## a-SiO2 slab with 4.1 surface OH per nm², reaction [C2H3O2]* + MoOF4 → F* + [C2H3O2]MoOF3 at a full inhibitor layer of acetic acid (bound by AcOH + OH* → C2H3O2* + H2O; 3.4 per nm²), 1.45 nm² periodic slab, gas held at 10 Pa
transition-state theory on ωB97M-V//r2SCAN+rVV10 results
remark: not checked against measurements; from a constrained structure, not a true saddle; one patch of a glass that a learned potential made; the slab has a lower form; with estimated vibrations
Arrhenius activation energy for reaction from the adsorbed state (400 °C): 0.74 eV
log10 of the surface reaction rate constant relative to the adsorbed state, k in s⁻¹, T = 400 °C: 7.7
log10(k_−1/s⁻¹) for the reverse step at 400 °C: 7.6
decadic logarithm of the reaction probability per incident molecule at 400 °C: -2.0

## bare Ru(0001) slab, reaction Ru(dmpd)2 → C14H21Ru* + H* (by C-H scission; Ru(dmpd)2 = bis(2,4-dimethylpentadienyl)ruthenium) at a full inhibitor layer of acetylacetone (enol) (bound by Hacac → C5H7O2* + ½ H2; 2.5 per nm²), 1.57 nm² periodic slab, gas held at 10 Pa
transition-state theory on optB88-vdW//r2SCAN+rVV10 results
remark: not checked against measurements; an unconfirmed saddle; the inhibitors move aside, over an unknown barrier; with estimated vibrations
Arrhenius activation energy for reaction from the adsorbed state (250 °C): 0.91 eV
log10 of the surface reaction rate constant relative to the adsorbed state, k in s⁻¹, T = 250 °C: 3.6
log10(k_−1/s⁻¹) for the reverse step at 250 °C: 9.0
decadic logarithm of the reaction probability per incident molecule at 250 °C: -6.8

## bare Mo(110) slab, reaction Mo(cht)(CO)3 → Mo(cht)(CO)3* (between the inhibitors; Mo(cht)(CO)3 = tricarbonyl(cycloheptatriene)molybdenum) at a full inhibitor layer of ethanol (bound by EtOH → C2H5O* + ½ H2; 5.9 per nm²), less one molecule per cell,, 1.54 nm² periodic slab, gas held at 10 Pa
transition-state theory on rev-vdW-DF2//r2SCAN+rVV10 results
remark: not checked against measurements; from a constrained structure, not a true saddle; the inhibitors move aside, over an unknown barrier; the reference layer relaxed to a lower form; the top may be a constrained point on the way into the layer; with estimated vibrations
Arrhenius activation energy for reaction from the adsorbed state (250 °C): 1.23 eV
log10 of the surface reaction rate constant relative to the adsorbed state, k in s⁻¹, T = 250 °C: -1.8
log10(k_−1/s⁻¹) for the reverse step at 250 °C: -30.1
decadic logarithm of the reaction probability per incident molecule at 250 °C: -16.0

## bare W(110) slab, reaction SiMe2Cl2 → SiC2H6* + Cl* + Cl* (in which further bonds part too; SiMe2Cl2 = dichlorodimethylsilane), 1.13 nm² periodic slab, gas held at 10 Pa
transition-state theory on optB88-vdW//r2SCAN+rVV10 results
remark: r2SCAN+rVV10 missed its lab check on sticking probabilities
Arrhenius activation energy for reaction from the adsorbed state (250 °C): 0.42 eV
log10 of the surface reaction rate constant relative to the adsorbed state, k in s⁻¹, T = 250 °C: 8.1
decadic logarithm of the reaction probability per incident molecule at 250 °C: -2.2

## amorphous Si3N4 surface with 4.3 NH2 nm⁻² and 4.3 NH nm⁻², reaction [C6H4N3]* + MoCl5 → Cl* + [C6H4N3]MoCl4 at a full inhibitor layer of benzotriazole (bound by benzotriazole + NH2* → C6H4N3* + NH3; 3.4 per nm²), 1.16 nm² periodic slab, gas held at 10 Pa
transition-state theory on HSE06-D3(BJ)//r2SCAN+rVV10 results
remark: not checked against measurements; from a constrained structure, not a true saddle; its edge-sharing tetrahedra may be unusually reactive; one patch of a glass that a learned potential made; the slab has a lower form; with estimated vibrations
Arrhenius activation energy for reaction from the adsorbed state (400 °C): 1.28 eV
log10 of the surface reaction rate constant relative to the adsorbed state, k in s⁻¹, T = 400 °C: 1.1
log10(k_−1/s⁻¹) for the reverse step at 400 °C: 6.5
decadic logarithm of the reaction probability per incident molecule at 400 °C: -10.3

## a-Al2O3 slab with 7.2 surface OH per nm², reaction O-H* + AlMe2(OiPr) → O-AlMe2* + iPrOH (AlMe2(OiPr) = isopropoxodimethylaluminium) at a full inhibitor layer of (dimethylamino)trimethylsilane (bound by SiMe3(NMe2) + H* → SiC3H9* + C2H7N; 2.7 per nm²), 1.11 nm² periodic slab, gas held at 10 Pa
transition-state theory on HSE06-D3(BJ)//r2SCAN+rVV10 results
remark: not checked against measurements; from a constrained structure, not a true saddle; one patch of a glass that a learned potential made; the slab has a lower form; the top may be a constrained point on the way into the layer; with estimated vibrations
Arrhenius activation energy for reaction from the adsorbed state (250 °C): 1.00 eV
log10 of the surface reaction rate constant relative to the adsorbed state, k in s⁻¹, T = 250 °C: 3.5
log10(k_−1/s⁻¹) for the reverse step at 250 °C: 1.6
decadic logarithm of the reaction probability per incident molecule at 250 °C: -7.8

## a-HfO2 slab with 6.7 surface OH per nm², reaction O-H* + HfCp(NMe2)3 → O-Hf(C5H5)(NMe2)2* + HNMe2 (HfCp(NMe2)3 = (cyclopentadienyl)tris(dimethylamido)hafnium) at a full inhibitor layer of bis(dimethylamino)dimethylsilane (bound by SiMe2(NMe2)2 + H* → SiC4H12N* + C2H7N; 1.7 per nm²), less one molecule per cell,, 1.19 nm² periodic slab, gas held at 10 Pa
transition-state theory on optB88-vdW//r2SCAN+rVV10 results
remark: not checked against measurements; from a constrained structure, not a true saddle; one patch of a glass that a learned potential made; with estimated vibrations
Arrhenius activation energy for reaction from the adsorbed state (250 °C): 0.51 eV
log10 of the surface reaction rate constant relative to the adsorbed state, k in s⁻¹, T = 250 °C: 3.2
log10(k_−1/s⁻¹) for the reverse step at 250 °C: 10.2
decadic logarithm of the reaction probability per incident molecule at 250 °C: -0.6

## disordered RuO2 on Ru(0001) with an OH density of 3.8 nm⁻² (ruthenium native-oxide model), reaction O-H* + Ru(tmm)(CO)3 → O-Ru(CO)3(tmm·H)* (Ru(tmm)(CO)3 = tricarbonyl(trimethylenemethane)ruthenium) at a full inhibitor layer of bis(dimethylamino)dimethylsilane (bound by SiMe2(NMe2)2 + H* → SiC4H12N* + C2H7N; 1.9 per nm²), 1.57 nm² periodic slab, gas held at 10 Pa
transition-state theory on rev-vdW-DF2//r2SCAN+rVV10 results
remark: not checked against measurements; from a constrained structure, not a true saddle; its electronic state is in doubt; one patch of a glass that a learned potential made; the true top may be higher; with estimated vibrations
Arrhenius activation energy for reaction from the adsorbed state (250 °C): 1.72 eV
log10 of the surface reaction rate constant relative to the adsorbed state, k in s⁻¹, T = 250 °C: -4.2
log10 of the one-way (forward) rate per site in s⁻¹ at 250 °C, with no reverse reaction: -14.1

## bare TiN(100) surface, reaction [C6H13S]* + MoO2Cl2 → Cl* + [C6H13S]MoO2Cl at a full inhibitor layer of hexanethiol (bound by HexSH → C6H13S* + ½ H2; 5.6 per nm²), 1.78 nm² periodic slab, gas held at 10 Pa
transition-state theory on rev-vdW-DF2//r2SCAN+rVV10 results
remark: not checked against measurements; from a constrained structure, not a true saddle; its electronic state is in doubt; the top may be a constrained point on the way into the layer; with estimated vibrations
Arrhenius activation energy for reaction from the adsorbed state (400 °C): 2.08 eV
log10 of the surface reaction rate constant relative to the adsorbed state, k in s⁻¹, T = 400 °C: -3.6

## hydroxylated m-ZrO2(-111) surface (4.5 bridging OH/nm²), reaction O-H* + RuO4 → O-RuO3(OH)*, 1.33 nm² periodic slab, gas held at 10 Pa
transition-state theory on optB88-vdW//r2SCAN+rVV10 results
remark: r2SCAN+rVV10 missed its lab check on sticking probabilities; includes a rearrangement of the surface
Arrhenius activation energy for reaction from the adsorbed state (250 °C): 0.89 eV
log10 of the surface reaction rate constant relative to the adsorbed state, k in s⁻¹, T = 250 °C: 4.7
log10 of the one-way (forward) rate per site in s⁻¹ at 250 °C, with no reverse reaction: 2.5

## OH-terminated a-MoO3 (4.1 OH/nm²) as a model for molybdenum native oxide, reaction C3H9OSi* + H2 → C3H10OSi + H* at a full inhibitor layer of (dimethylamino)trimethylsilane (bound by SiMe3(NMe2) + H* → SiC3H9* + C2H7N; 2.7 per nm²), 1.46 nm² periodic slab, gas held at 10 Pa
transition-state theory on rev-vdW-DF2//r2SCAN+rVV10 results
remark: r2SCAN+rVV10 missed its lab check on layers' densities and losses; a higher saddle may lie on the way; one patch of a glass that a learned potential made
Arrhenius activation energy for reaction from the adsorbed state (250 °C): 1.21 eV
log10 of the surface reaction rate constant relative to the adsorbed state, k in s⁻¹, T = 250 °C: -0.4
log10(k_−1/s⁻¹) for the reverse step at 250 °C: 8.1
decadic logarithm of the reaction probability per incident molecule at 250 °C: -15.2

## a-TiO2 slab with 4.1 surface OH per nm², reaction [C6H5N]H* + Ru(EtCp)2 → [C6H5N]Ru(EtCp)* + EtCpH (Ru(EtCp)2 = bis(ethylcyclopentadienyl)ruthenium) at a full inhibitor layer of aniline (bound by aniline + OH* → C6H6N* + H2O; 2.7 per nm²), 1.46 nm² periodic slab, gas held at 10 Pa
transition-state theory on r2SCAN+rVV10 results
remark: not checked against measurements; an unconfirmed saddle; one patch of a glass that a learned potential made; with estimated vibrations
Arrhenius activation energy for reaction from the adsorbed state (250 °C): 2.42 eV
log10 of the pre-exponential factor for the reaction from the adsorbed state in s⁻¹ at 250 °C: 12.7
log10 of the surface reaction rate constant relative to the adsorbed state, k in s⁻¹, T = 250 °C: -10.6
log10(k_−1/s⁻¹) for the reverse step at 250 °C: 5.1
decadic logarithm of the reaction probability per incident molecule at 250 °C: -19.3